Calculated properties

Within hybrid DFT (HSE06), NbPdSi (Pnma) ((001) biaxial strain, ε = -1%) is found to have a density of states within about 0.4 eV of the Fermi level of 0.421 states/eV per atom, an energy relative to the unstrained cell of 2.965 meV/atom and a mean in-plane stress, positive in tension of -3.226 GPa.

CGe8Si3 (P3m1) was studied in hybrid DFT (HSE06), where its density of states within about 0.4 eV of the Fermi level equals 0.051 states/eV per atom.

AlAsBN (P3m1) was studied in DFT-PBEsol, where its density of states within about 0.4 eV of the Fermi level equals 0.139 states/eV per atom.

H8HfSr2 (C2/m) was studied in DFT-PBEsol, where its density of states within about 0.4 eV of the Fermi level equals 0.141 states/eV per atom.

Ga8GeO4Si3 (C2) ((100) biaxial strain, ε = +1.5%) was studied in DFT-PBEsol, where its density of states within about 0.4 eV of the Fermi level equals 0.109 states/eV per atom, its energy relative to the unstrained cell equals 3.609 meV/atom and its mean in-plane stress, positive in tension equals 2.371 GPa.

Within v2-sregTM, Al8Ni3Rh3Ru2 (P4/mmm) ((001) biaxial strain, ε = -0.5%) is found to have a density of states within about 0.4 eV of the Fermi level of 0.342 states/eV per atom.

Within LAK, ordered NbAs0.5P0.5 (Cm) is found to have a density of states within about 0.4 eV of the Fermi level of 0.233 states/eV per atom.

CoTi6W5 (Immm) was studied in DFT (r2SCAN), where its density of states within about 0.4 eV of the Fermi level equals 1.031 states/eV per atom.

Ga3Mn5 (I4/mcm) was studied in DFT (r2SCAN), where its density of states within about 0.4 eV of the Fermi level equals 0.444 states/eV per atom, its spin polarisation near the Fermi level equals -46.49 % and its largest spin moment on one atom equals 3.748 μB.

Al3NiPtRh (I4/mmm) was studied in HISS, where its density of states within about 0.4 eV of the Fermi level equals 0.249 states/eV per atom.

Within r2SCAN+D4, phosphorus pentaiodide (PI5) (P4/nmm) (at 2 GPa) (remark: doubtful) is found to have a density of states within about 0.4 eV of the Fermi level of 0.588 states/eV per atom.

Re2S7TeTi2 (Pm) (in the unit cell of W2Re2S7Te) was studied in DFT (LDA), where its density of states within about 0.4 eV of the Fermi level equals 0.374 states/eV per atom.

Zr5NbC5 (C2/m) was studied in DFT-PBEsol, where its density of states within about 0.4 eV of the Fermi level equals 0.333 states/eV per atom, its shear modulus (Hill average) equals 148.0 GPa, its Young's modulus (Hill average) equals 362.2 GPa, its Poisson's ratio (Hill average) equals 0.224, its longitudinal speed of sound in a polycrystal equals 7.805 km/s and its transverse speed of sound in a polycrystal equals 4.656 km/s.

AuF6LiNa (P-31c) was studied in DFT (r2SCAN) (remark: doubtful: the average over energy may be far from the value at the Fermi level itself, and can even change the other way), where its density of states within about 0.4 eV of the Fermi level equals 0.612 states/eV per atom.

AsW (Cmcm) ((001) biaxial strain, ε = -3%) was studied in DFT-PBEsol, where its density of states within about 0.4 eV of the Fermi level equals 0.591 states/eV per atom, its energy relative to the unstrained cell equals 26.05 meV/atom and its mean in-plane stress, positive in tension equals -8.543 GPa.

monoclinic Nb12O29 ((100) biaxial strain, ε = +1.6%) was studied in DFT-PBEsol, where its density of states within about 0.4 eV of the Fermi level equals 0.179 states/eV per atom, its energy relative to the unstrained cell equals 6.081 meV/atom and its mean in-plane stress, positive in tension equals 4.362 GPa.